Relaxed structures from a DFT study of HNMe2 adsorbed on Ge(110), with one H on each top Ge atom

They can include metastable forms and reference structures, such as a clean host or a free molecule. Learned potentials proposed many of the starting structures, and made any amorphous part.

A slab (C2Ge60H31N), relaxed in r2SCAN+rVV10 with the first 24 atoms held:
94
Lattice="11.9997 0 0 0 11.3135 0 0 0 31" pbc="T T F"
H 2 0.518 5
H 6 0.518 5
H 10 0.518 5
H 0 3.724 5
H 4 3.724 5
H 8 3.724 5
H 2 6.175 5
H 6 6.175 5
H 10 6.175 5
H 0 9.381 5
H 4 9.381 5
H 8 9.381 5
Ge 2 1.414 6.253
Ge 6 1.414 6.253
Ge 10 1.414 6.253
Ge 0 2.828 6.253
Ge 4 2.828 6.253
Ge 8 2.828 6.253
Ge 2 7.071 6.253
Ge 6 7.071 6.253
Ge 10 7.071 6.253
Ge 0 8.485 6.253
Ge 4 8.485 6.253
Ge 8 8.485 6.253
Ge 0 4.244 8.234
Ge 3.999 4.245 8.231
Ge 8.001 4.245 8.231
Ge 1.999 5.657 8.234
Ge 6 5.656 8.233
Ge 10 5.657 8.234
Ge 0 9.898 8.234
Ge 4 9.899 8.233
Ge 8 9.899 8.233
Ge 1.999 11.311 8.234
Ge 6 11.31 8.229
Ge 10 11.312 8.234
Ge 2 1.413 10.226
Ge 5.999 1.412 10.216
Ge 9.999 1.413 10.226
Ge -0.001 2.828 10.226
Ge 4.001 2.827 10.218
Ge 7.998 2.827 10.219
Ge 2.002 7.069 10.228
Ge 5.999 7.069 10.227
Ge 9.997 7.069 10.228
Ge -0.001 8.484 10.228
Ge 4.001 8.488 10.229
Ge 7.998 8.488 10.229
Ge 5.999 0.034 12.227
Ge -0.001 4.243 12.22
Ge 4.002 4.229 12.217
Ge 7.996 4.229 12.218
Ge 2.004 5.65 12.219
Ge 5.999 5.649 12.218
Ge 9.994 5.65 12.22
Ge -0.001 9.902 12.219
Ge 4.012 9.911 12.217
Ge 7.987 9.911 12.217
Ge 2.002 11.312 12.22
Ge 9.996 11.312 12.221
Ge 1.999 1.43 14.193
Ge 5.998 1.431 14.238
Ge 9.998 1.43 14.194
Ge 4 2.813 14.201
Ge 7.997 2.812 14.203
Ge 11.998 2.812 14.192
Ge 2.003 7.087 14.187
Ge 5.999 7.084 14.187
Ge 9.995 7.087 14.187
Ge -0.001 8.467 14.188
Ge 4.002 8.474 14.185
Ge 7.996 8.474 14.185
H 5.998 0.412 15.387
H 1.996 0.532 15.447
H 10.002 0.532 15.448
H -0.001 3.709 15.447
H 8.026 3.748 15.426
H 3.97 3.751 15.423
H 2.006 6.197 15.446
H 5.999 6.191 15.445
H 9.992 6.197 15.446
H -0.001 9.359 15.445
H 4.003 9.363 15.446
H 7.995 9.363 15.446
N 5.981 2.393 17.267
H 4.71 0.748 17.424
H 7.245 0.744 17.44
H 3.895 2.314 17.428
H 8.066 2.308 17.444
H 5.981 3.385 17.468
C 4.773 1.777 17.788
C 7.183 1.775 17.8
H 4.737 1.744 18.889
H 7.21 1.746 18.901

A slab (C2Ge60H31N), relaxed in r2SCAN+rVV10 with the first 24 atoms held:
94
Lattice="11.9997 0 0 0 11.3135 0 0 0 31" pbc="T T F"
H 2 0.518 5
H 6 0.518 5
H 10 0.518 5
H 0 3.724 5
H 4 3.724 5
H 8 3.724 5
H 2 6.175 5
H 6 6.175 5
H 10 6.175 5
H 0 9.381 5
H 4 9.381 5
H 8 9.381 5
Ge 2 1.414 6.253
Ge 6 1.414 6.253
Ge 10 1.414 6.253
Ge 0 2.828 6.253
Ge 4 2.828 6.253
Ge 8 2.828 6.253
Ge 2 7.071 6.253
Ge 6 7.071 6.253
Ge 10 7.071 6.253
Ge 0 8.485 6.253
Ge 4 8.485 6.253
Ge 8 8.485 6.253
Ge 0.001 4.244 8.234
Ge 4 4.244 8.234
Ge 8 4.245 8.23
Ge 2.001 5.657 8.234
Ge 6 5.657 8.233
Ge 10 5.657 8.233
Ge 0.001 9.898 8.234
Ge 4 9.898 8.234
Ge 8 9.899 8.233
Ge 2 11.312 8.234
Ge 6 11.311 8.231
Ge 10.001 11.31 8.231
Ge 2.001 1.413 10.226
Ge 6.002 1.415 10.218
Ge 9.999 1.415 10.217
Ge 0 2.829 10.226
Ge 4.001 2.829 10.226
Ge 8.001 2.831 10.218
Ge 2.001 7.071 10.228
Ge 6.002 7.066 10.229
Ge 9.999 7.066 10.229
Ge 4.003 8.485 10.228
Ge 8.001 8.485 10.227
Ge 11.998 8.485 10.228
Ge 6.004 0.011 12.216
Ge 9.998 0.011 12.214
Ge 4.004 4.242 12.221
Ge 8.001 4.207 12.232
Ge 11.998 4.242 12.221
Ge 6.014 5.643 12.218
Ge 9.988 5.643 12.218
Ge 2.001 5.653 12.22
Ge 4.006 9.905 12.219
Ge 8.001 9.906 12.217
Ge 11.996 9.904 12.219
Ge 2.001 11.312 12.219
Ge 2.001 1.428 14.192
Ge 6.002 1.426 14.201
Ge 10.001 1.425 14.2
Ge 0.001 2.81 14.193
Ge 4.002 2.81 14.193
Ge 8.002 2.805 14.242
Ge 2.001 7.088 14.188
Ge 6.004 7.082 14.186
Ge 9.998 7.081 14.186
Ge 4.004 8.468 14.187
Ge 8.001 8.471 14.187
Ge 11.997 8.468 14.187
H 2.001 0.531 15.446
H 5.971 0.486 15.421
H 10.034 0.483 15.418
H 0.002 3.707 15.448
H 3.999 3.707 15.448
H 8.002 3.816 15.398
H 2.001 6.196 15.445
H 6.005 6.193 15.447
H 9.997 6.193 15.447
H 4.007 9.359 15.445
H 8.001 9.365 15.445
H 11.994 9.359 15.445
N 8.035 1.798 17.262
H 8.048 0.801 17.44
H 10.121 1.898 17.417
H 5.951 1.85 17.455
H 6.751 3.425 17.479
H 9.286 3.454 17.456
C 6.829 2.387 17.817
C 9.238 2.415 17.794
H 6.808 2.392 18.918
H 9.279 2.42 18.895

A slab (C2Ge60H31N), relaxed in r2SCAN+rVV10 with the first 24 atoms held:
94
Lattice="11.9997 0 0 0 11.3135 0 0 0 31" pbc="T T F"
H 2 0.518 5
H 6 0.518 5
H 10 0.518 5
H 0 3.724 5
H 4 3.724 5
H 8 3.724 5
H 2 6.175 5
H 6 6.175 5
H 10 6.175 5
H 0 9.381 5
H 4 9.381 5
H 8 9.381 5
Ge 2 1.414 6.253
Ge 6 1.414 6.253
Ge 10 1.414 6.253
Ge 0 2.828 6.253
Ge 4 2.828 6.253
Ge 8 2.828 6.253
Ge 2 7.071 6.253
Ge 6 7.071 6.253
Ge 10 7.071 6.253
Ge 0 8.485 6.253
Ge 4 8.485 6.253
Ge 8 8.485 6.253
Ge -0.001 4.244 8.232
Ge 4 4.244 8.231
Ge 7.999 4.244 8.233
Ge 1.999 5.656 8.232
Ge 5.999 5.657 8.233
Ge 10 5.657 8.234
Ge 0 9.899 8.233
Ge 3.999 9.899 8.233
Ge 7.999 9.899 8.233
Ge 1.999 11.312 8.231
Ge 6 11.312 8.233
Ge 9.999 11.312 8.233
Ge 1.999 1.412 10.222
Ge 5.999 1.413 10.225
Ge 9.999 1.413 10.225
Ge 0 2.828 10.222
Ge 3.998 2.827 10.218
Ge 7.999 2.829 10.225
Ge 1.999 7.069 10.225
Ge 5.997 7.07 10.227
Ge 10.001 7.071 10.227
Ge 0.002 8.488 10.228
Ge 3.997 8.489 10.228
Ge 7.998 8.484 10.226
Ge 1.999 0.03 12.233
Ge 0 4.237 12.218
Ge 3.998 4.231 12.216
Ge 7.998 4.243 12.219
Ge 2.001 5.65 12.216
Ge 5.994 5.652 12.218
Ge 10.001 5.653 12.218
Ge 0.01 9.91 12.218
Ge 3.988 9.911 12.218
Ge 7.997 9.899 12.218
Ge 5.997 11.312 12.219
Ge 10 11.309 12.216
Ge 2 1.447 14.232
Ge 5.997 1.43 14.19
Ge 9.998 1.427 14.186
Ge 4.002 2.821 14.204
Ge 7.998 2.811 14.189
Ge 11.993 2.816 14.199
Ge 2 7.084 14.185
Ge 5.995 7.086 14.188
Ge 10.001 7.087 14.187
Ge 0.002 8.472 14.185
Ge 3.996 8.474 14.186
Ge 7.998 8.467 14.188
H 1.987 0.467 15.417
H 6.001 0.533 15.445
H 9.995 0.532 15.442
H 8.001 3.707 15.445
H 11.95 3.732 15.437
H 4.049 3.76 15.421
H 2 6.189 15.44
H 5.991 6.195 15.446
H 10.005 6.195 15.445
H 0.003 9.361 15.445
H 3.995 9.363 15.446
H 7.997 9.362 15.444
N 2.137 2.63 17.278
H 1.189 4.492 17.389
H 3.249 0.865 17.46
H 1.271 2.146 17.483
H 4.189 2.359 17.523
H 2.952 4.541 17.455
C 3.254 1.888 17.839
C 2.069 3.989 17.79
H 3.253 1.855 18.94
H 2.037 4.044 18.89

A slab (C2Ge60H31N), relaxed in r2SCAN+rVV10 with the first 24 atoms held:
94
Lattice="11.9997 0 0 0 11.3135 0 0 0 31" pbc="T T F"
H 2 0.518 5
H 6 0.518 5
H 10 0.518 5
H 0 3.724 5
H 4 3.724 5
H 8 3.724 5
H 2 6.175 5
H 6 6.175 5
H 10 6.175 5
H 0 9.381 5
H 4 9.381 5
H 8 9.381 5
Ge 2 1.414 6.253
Ge 6 1.414 6.253
Ge 10 1.414 6.253
Ge 0 2.828 6.253
Ge 4 2.828 6.253
Ge 8 2.828 6.253
Ge 2 7.071 6.253
Ge 6 7.071 6.253
Ge 10 7.071 6.253
Ge 0 8.485 6.253
Ge 4 8.485 6.253
Ge 8 8.485 6.253
Ge 2 -0.001 8.233
Ge 6 -0.001 8.233
Ge 10 -0.001 8.233
Ge 0 4.243 8.233
Ge 4 4.243 8.233
Ge 8 4.244 8.231
Ge 2 5.656 8.233
Ge 6 5.656 8.231
Ge 10 5.656 8.233
Ge 0 9.9 8.233
Ge 4 9.9 8.232
Ge 8 9.9 8.233
Ge 2 1.414 10.225
Ge 6.001 1.412 10.227
Ge 9.998 1.412 10.226
Ge -0.001 2.828 10.226
Ge 4.001 2.828 10.226
Ge 8 2.829 10.222
Ge 2.001 7.071 10.225
Ge 6 7.071 10.221
Ge 10 7.071 10.225
Ge 0 8.486 10.225
Ge 4 8.487 10.225
Ge 8 8.486 10.225
Ge 2 0.002 12.218
Ge -0.001 4.244 12.218
Ge 4.002 4.245 12.217
Ge 7.999 4.242 12.213
Ge 2 5.656 12.219
Ge 6.001 5.659 12.213
Ge 9.998 5.656 12.217
Ge 0 9.901 12.219
Ge 4 9.903 12.218
Ge 8 9.89 12.226
Ge 6.003 11.312 12.222
Ge 9.997 11.31 12.219
Ge 2.002 1.433 14.19
Ge 6.006 1.435 14.192
Ge 9.996 1.431 14.187
Ge -0.001 2.813 14.188
Ge 4.004 2.817 14.191
Ge 8.002 2.824 14.191
Ge 2 7.089 14.189
Ge 5.994 7.076 14.191
Ge 10 7.079 14.194
Ge 4.002 8.47 14.186
Ge 7.995 8.457 14.2
Ge 11.997 8.469 14.188
H 2.002 0.536 15.444
H 6.004 0.541 15.448
H 9.997 0.537 15.444
H 4.005 3.714 15.445
H 8.006 3.746 15.423
H 11.996 3.709 15.443
H 2.001 6.193 15.444
H 5.985 6.165 15.428
H 10.019 6.174 15.441
H 4.001 9.364 15.442
H 7.996 9.368 15.443
H 11.998 9.364 15.443
N 7.775 5.566 17.353
H 8.729 7.426 17.425
H 8.646 5.087 17.549
H 6.966 7.482 17.489
H 6.674 3.801 17.581
H 5.726 5.288 17.617
C 7.847 6.933 17.835
C 6.667 4.832 17.938
H 7.879 7.016 18.934
H 6.673 4.823 19.04
